DFT results

r2SCAN+rVV10 on rescaled rev-vdW-DF2 geometries predicts that Mo substituting for one Si atom at a depth of 4.6 Å in Si/Ti-terminated C54-TiSi$_2$(131) (axes a < b < c) (remark: the same calculation in rev-vdW-DF2 missed its lab check on pure metals) has a substitution energy E$_{sub}$ (Mo on the Si site, elemental solid reference states) of 1.76 eV.